DFT results

Formula; Symmetry; Functional; Remark; Result; lab value
Nb₃Ir; Pm3̄n; SCAN; -; lattice parameter along the a axis 5.131 Å; a = 5.131 Å (A15, 298 K)
Ba₂B₁₀O₁₇; P1̄; DFT (PBE); it relaxed far from the starting structure; "lattice parameter along the a axis 6.805 Å; cell length b 10.161 Å; unit-cell parameter c 10.292 Å; angle between the b and c axes 75.15 deg; β angle 82.49 deg; unit-cell parameter γ 72.10 deg"; -